Computed values

[r2SCAN] Pb2Zn3Se3Te2 in R3m, on the lattice of Cd2Zn3Se3Te2: lowest q = 0 optical phonon frequency ν_opt (minus sign if imaginary) = -38.61 cm-1
[HSE06] ZnCdSe₂ in P4̄m2: lowest q = 0 optical phonon frequency ν_opt (minus sign if imaginary) = 41.19 cm-1
[r2SCAN] AgSnGaF₆ in P3, -3% equibiaxial strain in (0001): lowest q = 0 optical phonon frequency ν_opt (minus sign if imaginary) = 64.98 cm-1, mean electronic dielectric constant ε_∞ = 3.038, static refractive index n(0) averaged over directions = 1.743, birefringence Δn (n_e − n_o) = -0.088
[PBEsol] Cd₂Pb₂SnS₅ in R3m: lowest q = 0 optical phonon frequency ν_opt (minus sign if imaginary) = 37.12 cm-1
[rVV10] sulphuric acid in C2/c: lowest q = 0 optical phonon frequency ν_opt (minus sign if imaginary) = 51.99 cm-1
[PBEsol] Sr₂IrRhN₂ in Pmmm: lowest q = 0 optical phonon frequency ν_opt (minus sign if imaginary) = 71.51 cm-1
[PBEsol] Ca₂AuPd in Fm3̄m: lowest q = 0 optical phonon frequency ν_opt (minus sign if imaginary) = 56.30 cm-1
[r2SCAN+D3(BJ)] BiGaSO₆ in P312: lowest q = 0 optical phonon frequency ν_opt (minus sign if imaginary) = 86.27 cm-1, mean electronic dielectric constant ε_∞ = 4.721, static refractive index n(0) averaged over directions = 2.173, birefringence Δn (n_e − n_o) = 0.054
[PBEsol] Zr₂Mo₂CN in P2/m: lowest q = 0 optical phonon frequency ν_opt (minus sign if imaginary) = 122.0 cm-1, total EPC strength λ = 0.341, average distance an electron travels between collisions at 300 K = 6.428 nm
[r2SCAN] K₂NaAg₃Sb₂ in R3̄m: lowest q = 0 optical phonon frequency ν_opt (minus sign if imaginary) = 19.27 cm-1, mean electronic dielectric constant ε_∞ = 8.822, static refractive index n(0) averaged over directions = 2.970
[PBEsol] AgCd₂InS₄ in I4̄2m: lowest q = 0 optical phonon frequency ν_opt (minus sign if imaginary) = 43.19 cm-1
[HSE06] BaSiN2 in I-42d, +1.6% biaxial strain in the (110) plane: lowest q = 0 optical phonon frequency ν_opt (minus sign if imaginary) = 65.34 cm-1